Simulation summary

Task: estimate the ωB97M-V/SMD//B3LYP-D4 result for Ge-H cleavage in GeH(GeH3)(OH)-H by F⁻ (Ge cluster model, aqueous) (3 further explicit waters, etchant at 1 mol/L, associative path) (remark: this method missed its lab check; rough, as its top isn't a saddle; ωB97M-V's barriers for Ge and SiGe are far above those from measured etch rates).
Answer: free energy of activation ΔG_act (25 °C, max. rise from reactants or any prior minimum) 145.8 kJ mol⁻¹, log10(k_Eyring/s⁻¹) per bond at 25 °C with 1 mol/L etchant -12.7 and log_10 of the second-order transition-state theory rate constant per bond in M⁻¹ s⁻¹ (25 °C, dilute limit) -12.7

Task: estimate the DLPNO-CCSD(T)/CBS//B3LYP-D4 plus ωB97M-V/SMD solvation result for the aqueous cleavage of the Si-O bond of Si(OH)3-OH by HF2⁻ (3 further explicit waters, etchant at 1 mol/L, associative path) (remark: this method missed its lab check).
Answer: free energy of activation ΔG_act (25 °C, max. rise from reactants or any prior minimum) 57.1 kJ mol⁻¹ and log10(k_Eyring/s⁻¹) per bond at 25 °C with 1 mol/L etchant 2.8